Calculated properties

orthorhombic BeGa$_2$O$_4$ (Pnma) | r²SCAN+rVV10 | volume per atom: 9.0 Å3/atom
sulvanite-type copper tantalum telluride | r2SCAN | density ρ: 6.91 g/cm³ | E$_{hull}$ (compound itself excluded from the hull): -91 meV/atom | atomization energy per atom: 3.92 eV per atom
monoclinic Zr$_5$Al$_{13}$Ge$_2$ (C2/m), (22$\bar{3}$) surface | r2SCAN | specific surface energy: 1.52 J/m2
trigonal PbCdTeO$_6$ (P312), (0001) surface, atoms: as cut | r²SCAN+rVV10 | ionisation potential from a semi-local functional: 5.26 eV | electron affinity χ from a semilocal functional: 4.07 eV
triclinic Y$_2$(O$_2$)$_3$ (P$\bar{1}$) | r2SCAN | volume per atom: 11.3 Å3/atom
Mo2MnC2 (Cmcm) | r2SCAN | density ρ: 8.42 g/cm³ | E$_{hull}$ (compound itself excluded from the hull): 134 meV/atom | atomization energy per atom: 5.94 eV per atom | density of states at the Fermi energy: 0.48 per eV per atom
trigonal Al$_2$Nb$_6$O$_{11}$ (P$\bar{3}$m1), ion: Cu, by: interstitial, directions: 1 | r²SCAN (on a learned potential's structures, which DFT didn't relax again where its forces were small, with any size correction from that potential's own relaxations) | copper interstitial migration energy along the most favorable pathway: 3.14 eV
Zr4ON3 (R-3m) | r2SCAN | volume per atom: 12.1 Å3/atom
In2ThSe3 (C2/m) | r²SCAN+rVV10 | volume per atom: 30.6 Å3/atom
monoclinic Ni$_3$Cu$_2$ (C2/m), (100) surface | RPBE | non-dissociative H$_2$O adsorption energy with the RPBE functional: -0.15 eV
(H3O)HgF3 (R-3) | HSE06 | calculated bandgap energy: 4.31 eV
hexagonal Sc$_2$GeC (P6$_3$/mmc) | r2SCAN | formation energy from the elements: -0.75 eV per atom
rhombohedral calcium monoselenide (R$\bar{3}$m) | r2SCAN | density ρ: 3.74 g/cm³ | E$_{hull}$ (compound itself excluded from the hull): 62 meV/atom | atomization energy per atom: 4.57 eV per atom; vs experiment: CaSe (Fm-3m): density = 3.8 g/cm³, cohesive energy = 776 kJ/mol (heats of formation)
tetragonal Ti$_5$Ni$_2$Cd$_2$ (I4/mmm) | r2SCAN (remark: the magnetic order is undecided) | largest atomic magnetic moment: 0.58 μ_B | magnetic polarization J: 0.09 T | magnitude of the spin polarization at the Fermi level: 3 % | energy of the lowest non-ferromagnetic order relative to the ferromagnetic state: 0.6 meV per magnetic atom
tetragonal RbFe$_6$Co$_{14}$Ga$_{10}$ (P$\bar{4}$m2) | r2SCAN | formation energy from the elements: -0.19 eV per atom
cubic CaIrGe$_3$ (Pm$\bar{3}$n) | r2SCAN | formation energy from the elements: -0.54 eV per atom
monoclinic TlV$_3$O$_8$ (P2$_1$/m) | r2SCAN | density ρ: 4.92 g/cm³ | E$_{hull}$ (compound itself excluded from the hull): -4 meV/atom | atomization energy per atom: 5.57 eV per atom
monoclinic MnAuBi$_3$ (P2$_1$/m) | r2SCAN | formation energy from the elements: 0.09 eV per atom
TlPr23As8O48 (P1) | HSE06 (remark: 4f levels left out) | bandgap calculated with spin–orbit coupling (SOC): 3.56 eV
rhombohedral Na$_3$Mo$_4$O$_{12}$ (R$\bar{3}$) | r²SCAN+U | bulk modulus K: 35 GPa
tetragonal HgZnSi$_2$As$_4$ (I$\bar{4}$2m) | r²SCAN+rVV10 | calculated bandgap energy: 0.00 eV
monoclinic BaCu$_2$TiS$_4$ (P2$_1$/c) | r²SCAN+rVV10 | formation energy from the elements: -1.37 eV per atom
tetragonal Ru$_2$Ge$_3$ | r2SCAN | formation energy from the elements: -0.32 eV per atom
alpha-thorium diphosphate | r2SCAN | bulk modulus K: 114 GPa